- rock-salt SnTe (Fm-3m), (001) surface, 12.5 Å film: DFT (PBEsol) conduction band minimum below the vacuum level 3.6 eV [experiment: SnTe (Fm-3m): electron affinity = 4.2 eV (8e+20 carriers per cm³, from Al-Al2O3-SnTe junction, tunnelling)]
- TiO2 (anatase), (100) surface, 3.8 Å thick film: DFT (PBEsol) conduction band minimum below the vacuum level 4.9 eV [experiment: TiO2 (anatase, I41/amd): electron affinity = 3.9 eV]
- monoclinic AlGaS3 (Cc), (010) surface, 6.4 Å thick film: HSE06@PBE conduction band minimum below the vacuum level 3.4 eV
- Sb4Se3Te3 (Cm), sheet, 3 layers: r²SCAN+rVV10 (remark: doubtful) conduction band minimum below the vacuum level 4.3 eV
- orthorhombic NiMg3C4 (Immm), (010) surface, 4.3 Å thick film: DFT (PBE) conduction band minimum below the vacuum level 3.4 eV
- orthorhombic ordered Sn0.5Si0.5O2 (C2221), (110) surface, 10.2 Å thick film: RPBE conduction band minimum below the vacuum level 5.5 eV
- GeBi2SeTe3 (R3m), sheet, 2 layers: LAK (remark: doubtful) conduction band minimum below the vacuum level 4.1 eV
- MgCd2O3 (P3m1), (11-20) surface, 5.1 Å film: DFT (PBEsol) conduction band minimum below the vacuum level 4.3 eV
- hexagonal BiNa3 (P63/mmc), (10-10) surface, 4.7 Å thick film: DFT (PBEsol) conduction band minimum below the vacuum level 2.5 eV
- Bi3Sb2AsSe3Te6, freestanding sheet: revTPSS (remark: doubtful) conduction band minimum below the vacuum level 4.8 eV
- Hf3S4Se2, hafnium-site zirconium (next to 5 S and 1 Se) in a sheet, substitution level 1/9: DFT (PBEsol) conduction band minimum below the vacuum level 5.1 eV
- monoclinic In3PAsSb (Cm), (010) surface, 6.6 Å thick film: WC conduction band minimum below the vacuum level 4.4 eV